Computed values

With ωB97M-V//ωB97X-D3(BJ), we obtain for the gas-phase dissociative electron attachment e⁻ + PtOF2 → PtF2 + O⁻ (remark: not checked against measurements) a thermodynamic threshold energy at 0 K of 0.79 eV.
With CCSD(T)//ωB97X-D3(BJ), we obtain for the gas-phase dissociative ionization e⁻ + Zn(NMe2) → Zn + NMe2⁺ + 2 e⁻ (remark: not checked against measurements; a ground state's spin is unsure; the ion is taken intact, though it has a lower isomer) a thermodynamic threshold energy at 0 K of 9.47 eV.
With r2SCAN-D4//ωB97X-D3(BJ), we obtain for the gas-phase electron-impact dissociative ionization e + SiH3(CF3) → SiH3⁺ + CF3 + 2e (remark: not checked against measurements) a thermodynamic threshold energy at 0 K of 11.64 eV.
Calculations on the gas-phase electron-impact dissociative ionization e + SiF3(NH2) → SiF3⁺ + NH2 + 2e with ωB97M-V//ωB97X-D3(BJ) (remark: not checked against measurements) yield a thermodynamic threshold energy at 0 K of 14.15 eV.
With ωB97M-V//ωB97X-D3(BJ), we obtain for electron-impact ion-pair formation from gas-phase SnCl3(OH) yielding SnCl3⁺ and OH⁻ (remark: not checked against measurements) a thermodynamic threshold energy at 0 K of 10.56 eV.
Calculations on the gas-phase electron–SiF2ClBr collision process yielding the SiF2Cl⁺ fragment ion, a neutral Br atom and 2 free electrons with B2GP-PLYP-D3(BJ)//ωB97X-D3(BJ) (remark: not checked against measurements) yield a thermodynamic threshold energy at 0 K of 12.62 eV.
With CCSD(T)//ωB97X-D3(BJ), we obtain for the gas-phase dissociative electron attachment e⁻ + SnH(vinyl) → Sn(vinyl)⁻ + H (remark: not checked against measurements) a thermodynamic threshold energy at 0 K of 1.53 eV.
With PBE0-D3(BJ)//ωB97X-D3(BJ), we obtain for the gas-phase dissociative electron attachment e⁻ + GeCl4(NH3) → GeCl3(NH3) + Cl⁻ (remark: not checked against measurements) a thermodynamic threshold energy at 0 K of -0.23 eV.
With ωB97M-V//ωB97X-D3(BJ), we obtain for the gas-phase dissociative ionization e⁻ + W(C2Me2)(CO)4 → W(CO)4 + MeC≡CMe⁺ + 2 e⁻ (C2Me2: 2-butyne) (remark: not checked against measurements) a thermodynamic threshold energy at 0 K of 11.77 eV.
With ωB97M-V//ωB97X-D3(BJ), we obtain for the gas-phase electron–RuCl2(CO)3 collision process yielding the RuCl(CO)3⁺ fragment ion, a neutral Cl atom and 2 free electrons (remark: not checked against measurements) a thermodynamic threshold energy at 0 K of 10.94 eV.
With CCSD(T)//ωB97X-D3(BJ), we obtain for the reaction GaFBr2(g) + e⁻ → GaBr2⁺(g) + F⁻(g) + e⁻ (remark: not checked against measurements) a thermodynamic threshold energy at 0 K of 9.67 eV.
Calculations on the gas-phase dissociative ionization e⁻ + TiCpF → TiCp + F⁺ + 2 e⁻ with PBE0-D3(BJ)//ωB97X-D3(BJ) (remark: not checked against measurements; a ground state's spin is unsure) yield a thermodynamic threshold energy at 0 K of 24.03 eV.
Calculations on the gas-phase DEA pathway from Ru(NH2)3 to the fragment anion NH2⁻ and its neutral counterpart Ru(NH2)2 with CCSD(T)//ωB97X-D3(BJ) (remark: not checked against measurements; a ground state's spin is unsure) yield a thermodynamic threshold energy at 0 K of 2.61 eV.
With ωB97M-V//ωB97X-D3(BJ), we obtain for the gas-phase dissociative ionization e⁻ + MnBr(CO)2 → MnBr(CO)⁺ + CO + 2 e⁻ (remark: not checked against measurements) a thermodynamic threshold energy at 0 K of 7.72 eV.
Calculations on the reaction MoHF2(g) + e⁻ → MoHF⁺(g) + F⁻(g) + e⁻ with PBE0-D3(BJ)//ωB97X-D3(BJ) (remark: not checked against measurements) yield a thermodynamic threshold energy at 0 K of 10.59 eV.
With B2GP-PLYP-D3(BJ)//ωB97X-D3(BJ), we obtain for the gas-phase dissociative ionization e⁻ + ZrH → Zr⁺ + H + 2 e⁻ (remark: not checked against measurements; a ground state's spin is unsure; an atom's spin-orbit lowering may be too small) a thermodynamic threshold energy at 0 K of 8.90 eV.
Calculations on the gas-phase dissociative electron attachment e⁻ + Sc(OMe)2 → Sc(OMe)⁻ + OCH3 with r2SCAN-D4//ωB97X-D3(BJ) (remark: not checked against measurements) yield a thermodynamic threshold energy at 0 K of 4.12 eV.
Calculations on the gas-phase ion-pair formation e⁻ + GaMeI → GaMe⁺ + I⁻ + e⁻ with ωB97M-V//ωB97X-D3(BJ) (remark: not checked against measurements) yield a thermodynamic threshold energy at 0 K of 6.48 eV.
With PBE0-D3(BJ)//ωB97X-D3(BJ), we obtain for the gas-phase ion-pair formation e⁻ + SnH2Me → SnHMe⁺ (rearranged) + H⁻ + e⁻ (remark: not checked against measurements) a thermodynamic threshold energy at 0 K of 8.57 eV.
Calculations on the gas-phase electron–ClCN collision process yielding the CCl⁺ fragment ion, a neutral N atom and 2 free electrons (parent molecule: cyanogen chloride) with ωB97M-V//ωB97X-D3(BJ) yield a thermodynamic threshold energy at 0 K of 16.70 eV.
Calculations on the gas-phase dissociative electron attachment e⁻ + W(vinyl)Cl5 → W(vinyl)Cl4⁻ + Cl with ωB97M-V//ωB97X-D3(BJ) (remark: not checked against measurements; far from the other functionals) yield a thermodynamic threshold energy at 0 K of -1.46 eV.
With ωB97M-V//ωB97X-D3(BJ), we obtain for the gas-phase ion-pair formation e⁻ + APTES → Si(OEt)3⁻ + NH2CH2CH2CH2⁺ (rearranged) + e⁻ (parent molecule: (3-aminopropyl)triethoxysilane) (remark: not checked against measurements) a thermodynamic threshold energy at 0 K of 8.27 eV.
Calculations on the gas-phase dissociative electron attachment e⁻ + (CH2SiCl2)2 → C2H4Cl3Si2 (SMILES Cl[Si]1C[Si](Cl)(Cl)C1) + Cl⁻ (parent molecule: 1,1,3,3-tetrachloro-1,3-disilacyclobutane) with r2SCAN-D4//ωB97X-D3(BJ) (remark: not checked against measurements) yield a thermodynamic threshold energy at 0 K of 1.06 eV.
With PBE0-D3(BJ)//ωB97X-D3(BJ), we obtain for the gas-phase dissociative ionization e⁻ + 1,3-C4F6 → CF2CFCFCF⁺ (rearranged) + F + 2 e⁻ (parent molecule: hexafluoro-1,3-butadiene) a thermodynamic threshold energy at 0 K of 12.40 eV.